{"formula": "orthorhombic AgCu2LiO4", "sg": "Pmm2, #25", "xc": "r2SCAN", "remark": "doubtful: the cell and its end members may not have kept one structure", "formation energy referenced to the Pmmm phases of Cu3AgO4 and Li3AgO4 [meV per atom]": -97.06}